Calculated properties

Compound  Symmetry  System  Method  Remark  Isotropic ¹³⁹La hyperfine coupling a [MHz]  Axial ¹³⁹La hyperfine coupling b (A∥ = a + 2b) [MHz]
hexagonal La2O3  P-3m1  Y on La's site next to a vacancy of O, charge +1, spin 1/2, on the O site with 6 La at a mean 2.73 Å, about Cs symmetry, nucleus: La with 6 O at 2.30 to 2.70 Å, 4.11 Å from the atom with the most spin  PBEsol on HSE06 geometries  the isotropic part lacks core polarization  138  20.2